cristobalite-like germanium(IV) selenide (I-42d), germanium-site titanium (Ti<sub>Ge</sub>) / DD-RSH-CAM (remark: less sure for a partly filled d or f shell; this method missed its lab check) / (0/-) thermodynamic transition level above the valence band edge 1.48 eV / (0/-) thermodynamic transition level below the conduction band edge 1.39 eV
a free-standing (10-10) film of 5 cation layers cut from wurtzite (P63mc) AlN, bare / r²SCAN+rVV10 (remark: not checked against measurements; the k-mesh can miss a band edge) / E<sub>vac</sub> − E<sub>VBM</sub> averaged over both surfaces 6.05 eV / mean electron affinity of the two faces 2.47 eV / theoretical bandgap (counting any surface states) 3.6 eV
ring opening of adsorbed cyclo[C(C)CCCHCHCH] to CCCHCHCHCC* on Ru(10-15) / optB88-vdW//rev-vdW-DF2 (remark: not checked against measurements) / reaction energy E<sub>rxn</sub>, non-interacting separate adsorbates -0.01 eV
Li<sub>2</sub>AgIn (F-43m), orientation-averaged, single crystal, diffuse surface scattering (p = 0) / r²SCAN + a Boltzmann size-effect model (remark: not checked against measurements; its bulk resistivity comes from a calculation that missed its lab check) / electrical resistivity at T = 295 K for a square cross-section interconnect line with 5 nm width 26.7 μΩ cm / electrical resistivity at T = 295 K for a square cross-section interconnect line with 10 nm width 17.2 μΩ cm / electrical resistivity at T = 295 K for a square cross-section interconnect line with 20 nm width 12.4 μΩ cm / electrical resistivity at T = 295 K for a square cross-section interconnect line with 50 nm width 9.54 μΩ cm
Hf<sub>0.5</sub>Zr<sub>0.5</sub>O<sub>2</sub> in the polar orthorhombic Pca2_1 structure with Al replacing 12.5% and Ti replacing 6.25% of the cations, charge-balanced by vacancies on 3.12% of the O sites, unstressed, one Hf<sub>13</sub>Zr<sub>13</sub>Al<sub>4</sub>Ti<sub>2</sub>O<sub>62</sub> special quasi-random structure, single-domain, long axis labelled 1, positive 3 along the polarization relative to the fluorite parent phase / r²SCAN+rVV10 (remark: not checked against measurements; a more distorted form of the stress-free polar phase is lower) / thin-film piezoelectric coefficient d33,f along c, substrate-clamped -6.66 pm/V
gaseous AsMe, name: methylarsenic / ωB97M-V without VV10//ωB97X-D3(BJ) (remark: not checked against measurements) / mean static electronic polarisability 6.93 Å3
P in bcc Mo at the Σ = 3 symmetric tilt boundary, GB plane (112), rotation axis [1-10], best interstitial site found, one segregated atom per 0.73 nm² of boundary plane / r2SCAN meta-GGA (remark: this method missed its lab check) / E<sub>seg</sub> relative to a substitutional site in bulk Mo (negative if bound) 1.44 eV
low quartz (silicon(IV) oxide), complex of copper at an interstitial site and silicon-site boron (Cu<sub>i</sub>–B<sub>Si</sub>), charge +1, C1 symmetry, local vibrational mode: the 2nd highest of 3, mostly of atoms other than the defect's B, in a phonon gap / RPBE at r²SCAN's lattice (remark: its lab check passed, but had no case like this) / harmonic vibrational wavenumber 918 1/cm
2×1-reconstructed (100) face of silicon with each row consisting of identically oriented OH–Si–Si–H dimers, band of the Si-H stretch of SiH bonded to three Si (4 modes per cell), lateral cell size 1.2 nm² / DFT (PBEsol) / bond length averaged over the stretching bonds 1.507 Å
a-InGaZnO<sub>4</sub> cooled at a rate of 270 × 10¹² K/s, O atom (bonded to 1 In and 2 Ga; 1.62 Å from the defect) at interstitial H (charge -1; as a hydroxyl; nearest metals Zn at 2.5 Å, Ga at 2.6 Å, Zn at 2.6 Å, Ga at 2.8 Å and In at 2.8 Å) / LAK on r²SCAN geometries (remark: such values missed their lab check; a learned potential made the glass; it may ionize in a larger cell; metals trap two of the electrons, and in HSE06 such forms are almost never as stable as charge +1) / ¹⁷O quadrupolar coupling constant C_Q 3.43 MHz
gas-phase reaction TiCp(OH)3 → TiCp(OH)2 + OH / r²SCAN-D4//PBE0-D3(BJ) (remark: not checked against measurements) / ΔH<sub>diss</sub>(298 K) of the bond 406.3 kJ/mol
gas-phase reaction Al(N(CH3)2)2(dmap) → Al(N(CH3)2)2 + dmap, dmap: 1-dimethylamino-2-propoxide / a collision-limit estimate on r²SCAN-D4//PBE0-D3(BJ) with Lindemann falloff (remark: not checked against measurements) / log10 of the upper limit to the rate constant in s⁻¹ at 300 °C in 100 Pa of N<sub>2</sub> -25.4
vacancy-compensated Ba-doped Hf<sub>0.5</sub>Zr<sub>0.5</sub>O<sub>2</sub> (monoclinic, P21/c) with 3.12% Ba on cation sites and 1.56% vacancies on O sites, film constrained in plane to the (111) net of the polar phase, biaxially strained by +1%, own lowest-energy orientation, alloy modeled by one Zr<sub>16</sub>Hf<sub>15</sub>BaO<sub>63</sub> SQS / r²SCAN+rVV10 / effective number of nearest neighbors of O 3.3 / average bond length l<sub>av</sub> of O 2.123 Å
La/Al co-doped SrTiO<sub>3</sub> perovskite (1 La replacing Sr and 1 Al replacing Ti per 8 f.u.), one SQS supercell relaxed to zero stress, P1 symmetry, a<sub>pc</sub> ≤ b<sub>pc</sub> ≤ c<sub>pc</sub>, monodomain, fixed-strain response at T = 0 K / DFT-LDA (remark: the same calculation in r2SCAN+rVV10 missed its lab check; the cell is polar, so this may be a frozen ferroelectric's response; omits the quantum motion that keeps real SrTiO3 non-polar) / average static permittivity ⟨ε<sub>s</sub>⟩ 196 / ε<sub>s</sub> along a 156 / total (electronic + ionic) dielectric constant along b 193 / c-axis static κ 238
RuAl (Pm-3m), step along [011] on the Al-ended (100) surface, unreconstructed, one layer high, from the vicinal (2 -1 1) surface with terraces 4.2 Å wide, third lowest-energy edge termination in PBEsol at midway chemical potentials, whose least coordinated atom is Ru with 8 neighbours, with 1 fewer Al atom per period than the crystal and its terraces would have / DFT (PBEsol) (remark: such dipoles came out smaller than the few measured ones) / step dipole moment per repeat unit (positive when it reduces the work function) -0.807 D
polar orthorhombic (Pca21) ZrO2 with Sc on 6.25% of the cation sites and compensating vacancies on 1.56% of the O sites, clamped to the polar phase's (111) plane at +2% biaxial strain, in its own lowest orientation, one quasi-random Zr30Sc2O63 cell / HSE06 on r²SCAN+rVV10 geometries (remark: not checked against measurements) / energy of the highest filled state with respect to the polar Pca2_1 film's, with the anions as the alignment reference 0.00 eV / ΔE<sub>C</sub> relative to the polar Pca21 film (aligned at the anions) 0.00 eV